Simulation summary

1. monoclinic GaAl<sub>2</sub>AsP<sub>2</sub> in No. 8: hybrid DFT (HSE06) calculated lowest direct band-gap energy E<sub>dir</sub> 2.410 eV, direction-averaged hole mass m<sub>h</sub> (harmonic mean) 0.279 mₑ
2. tetragonal Al<sub>4</sub>PAs<sub>3</sub> in No. 115: DFT (r2SCAN) elastic constant C<sub>13</sub> 58.68 GPa, elastic constant C<sub>33</sub> 122.1 GPa, elastic constant C<sub>44</sub> 60.51 GPa, Poisson's ratio ν<sub>H</sub> in the Hill approximation 0.255, hardness (Vickers, empirical estimate) 7.076 GPa, longitudinal acoustic velocity (polycrystalline average) 6.479 km/s